Within PBEsol on r2SCAN geometries, one impact of a neutral 50 eV Ar atom on uncovered amorphous Al$_2$O$_3$ surface (incidence along the surface normal, lateral distance 0.79 Å to the O atom 0.6 Å below the top and 0.88 Å to the Al atom 1.2 Å below the top, slab temperature 0 K, at peak projectile force) (remark: not checked against measurements; one trajectory, not a mean; a learned potential made the glass) is found to have a PE vs. resting slab + distant projectile of 20.77 eV.

erbium-doped Hf$_{0.5}$Zr$_{0.5}$O$_2$ in the polar Pca2_1 phase, Er on 6.25% of cation sites with compensating V_O on 1.56% of O sites (Hf$_{15}$Zr$_{15}$Er$_2$O$_{63}$ SQS supercell, one configuration, matched to the polar phase's (001) plane at -2% biaxial strain, own lowest-energy orientation) was studied in r2SCAN+rVV10, where its CN_eff(Er) equals 6.3, its average bond length l$_{av}$ of Er equals 2.246 Å, its CN_eff(Hf) equals 6.7, its average bond length l$_{av}$ of Hf equals 2.129 Å, its CN_eff(Zr) equals 6.6 and its average bond length l$_{av}$ of Zr equals 2.139 Å.

Within GGA-PBEsol, disorder due to antisite defects in MoSi$_2$ in I4/mmm (degree of long-range order 0.76 on a scale from 0 (random) to 1 (ordered), ferromagnetic initial guess) (remark: relaxed without spin) is found to have a r.m.s. atomic displacement √⟨u²⟩ relative to the lattice sites of 0.28 Å and a peak principal strain w.r.t. the perfect crystal of equal volume, any cell, error up to 2 percentage points of 2.0 %.

the HF$_2$⁻ etching step on Si(OH)$_2$-O in the Si(OH)$_2$O(SiH$_2$O)$_4$ ring model of SiO$_2$, cleaving its Si-O bond in water (associative attack at 1 molar etchant, with 3 more water molecules included explicitly) was studied in ωB97M-V/SMD//B3LYP-D4 (remark: this method missed its lab check; no saddle was found, so a constrained structure stands in for it), where its Gibbs free energy of TS2 (Si–O bond cleavage with H transfer) relative to the separated reactants at 25 °C equals 38.7 kJ/mol.

InAs (space group F-43m) doped with 2.8×10²⁰ cm⁻³ Ca occupying 1.56% of the In sublattice (non-SOC calculation, ordered array of charge-neutral dopants, undoped r2SCAN+rVV10 cell parameters) was studied in r²SCAN (remark: not checked against measurements), where its E$_V$ − E$_F$ (undoped host with the same number of holes in jellium) equals 0.115 eV.

An In atom (bonded to 5 O; 2.58 Å from the defect) at interstitial H (charge +1; as a hydroxyl; nearest metals In at 2.6 Å, In at 2.7 Å, In at 2.7 Å, In at 2.8 Å and In at 2.9 Å) in amorphous indium-zinc oxide (1:1 In:Zn) was studied in LAK on r2SCAN geometries (remark: such values missed their lab check, which had only other elements; a learned potential made the glass), where its quadrupole coupling constant C_Q of ¹¹⁵In equals -118 MHz.

the aqueous equilibrium [Ca(H2O)8]²⁺ + SO4²⁻ ⇌ [Ca(SO4)(H2O)7] + H2O (ligand, in any protonation state: sulfate) was studied in r2SCAN-D4/SMD//B3LYP-D4 with 12 explicit outer waters (remark: the same calculation in ωB97M-V/SMD missed its lab check; the method's mean absolute error on like measurements is 2.9 log units), where its log10 K$_{assoc}$ at T = 25 °C equals 4.7.

Within PW6B95-D3(BJ)//ωB97X-D3(BJ), the gas-phase reaction PtF$_6$ + HCl → PtClF$_5$ + HF (remark: the same calculation in ωB97M-V missed its lab check on transition metals' reaction enthalpies; strong spin-orbit coupling is left out) is found to have an enthalpy change from reactants to products at 298 K of -84.1 kJ/mol.

In_i point defect near the interface of a-Al$_2$O$_3$ on a-InGaZn$_4$O$_7$ (4.7 Å into the amorphous InGaZn4O7 from interface 2, bonded to 5 O at charge +3) was studied in TASK (remark: one site in one model; shallow levels aren't counted; includes a wider rearrangement of the stack; the defect moves or rebonds away from this site), where its thermodynamically stable charge state for all Fermi levels in the gap of amorphous InGaZn$_4$O$_7$ equals 3 e.

Within binary-encounter-Bethe (BEB) theory on G0W0 levels//ωB97X-D3(BJ), gaseous i-C4H10 (name: isobutane) (remark: not checked against measurements) is found to have a Maxwellian electron-impact ionization rate coefficient at T$_e$ = 2 eV of 1.5e-16 m³/s, a Maxwellian electron-impact ionization rate coefficient at T$_e$ = 3 eV of 1.7e-15 m³/s, a Maxwellian electron-impact ionization rate coefficient at T$_e$ = 5 eV of 1.3e-14 m³/s and a Maxwellian electron-impact ionization rate coefficient at T$_e$ = 10 eV of 7.8e-14 m³/s.

Within HSE06 on r2SCAN geometries, AlAs (F-43m) with Si on 3.12% of the As sites (6.8×10²⁰ cm⁻³) (periodic array of neutral dopants, at the undoped r2SCAN lattice, no spin-orbit coupling) (remark: not checked against measurements) is found to have an E$_V$ − E$_F$ (undoped host with the same number of holes in jellium) of 0.153 eV.

An O atom (bonded to 3 In and 1 Ga; 2.93 Å from the defect) at an O vacancy (charge +2; the missing O was bonded to 2 In and 1 Ga; nearest metals Ga at 2.0 Å, In at 2.1 Å, In at 2.5 Å, In at 3.0 Å and In at 3.2 Å) in amorphous indium-gallium oxide (1:2 In:Ga) was studied in HSE06 on r2SCAN geometries (remark: such values missed their lab check; a learned potential made the glass), where its ¹⁷O quadrupolar coupling constant C_Q equals 3.15 MHz.

The recoil ejection of ZnF from the surface of wurtzite ZnO(10$\bar{1}$0), initially bare, with O replaced by 2 F at 6.0 per nm² (single trajectory, E$_{recoil}$ = 12.09 eV, ZnF with its bridging ligands kicked collectively along the outward normal, 1 Zn–O + 2 Zn–F + 1 F–Zn bonds to the surface, Zn depth 0.75 Å below the top atom, cell area 1.34 nm², 0 K, leaving fragment = kicked atoms + ligands still attached − any lost) was studied in r2SCAN molecular dynamics (remark: may be off, as the trajectory didn't conserve energy well), where its height of the departing fragment above its starting position at 9.93 fs equals 0.52 Å, its height of the departing fragment above its starting position at 20.69 fs equals 1.04 Å, its height of the departing fragment above its starting position at 31.98 fs equals 1.56 Å, its height of the departing fragment above its starting position at 44.39 fs equals 2.07 Å, its height of the departing fragment above its starting position at 58.72 fs equals 2.58 Å and its height of the departing fragment above its starting position at 73.52 fs equals 3.01 Å.

Mg substituting for Si neighboring Ge substituting for Si (Mg$_{Si}$–Ge$_{Si}$) in low quartz (SiO$_2$) (ground-state configuration in each charge state) was studied in r²SCAN (remark: not checked against measurements), where its lowest diagonal component of the elastic dipole tensor in its principal axes, for charge state -2 and a Fermi level at the valence band edge (positive if it swells the crystal) equals 1.3 eV, its elastic dipole tensor, middle principal component, q = -2, E$_F$ at VBM, positive if the defect expands the lattice equals 3.2 eV and its elastic dipole tensor, max. principal value (q = -2, E$_F$ at VBM, > 0 for expansion) equals 7.7 eV.

Within r2SCAN + transition-state theory, a-Al-Sn-Zn-O (Al:Sn:Zn = 1:2:4) containing an H_i defect (mean across sites) (remark: a learned potential made the glass; not checked against measurements) is found to have a base-10 logarithm of the transition-state-theory rate (per second) of the lowest-barrier proton migration step to another O, q = +1, 100 °C of 5.8, a base-10 logarithm of the transition-state-theory rate (per second) of the lowest-barrier proton migration step to another O, q = +1, 250 °C of 7.8 and a base-10 logarithm of the transition-state-theory rate (per second) of the lowest-barrier proton migration step to another O, q = +1, 400 °C of 9.0.

Within r2SCAN+rVV10 on rescaled rev-vdW-DF2 geometries, F(ads) on the (Co,Si)-terminated (100) face of CoSi (F coverage 1.3 atoms/nm², lowest-energy site) (remark: the same calculation in rev-vdW-DF2 missed its lab check on pure metals; the slab may have a lower magnetic state; the clean slab may be magnetic) is found to have an E$_{ads}$(F) with μ_F = E(HF, g) − ½ E(H$_2$, g), negative if exothermic of -1.30 eV.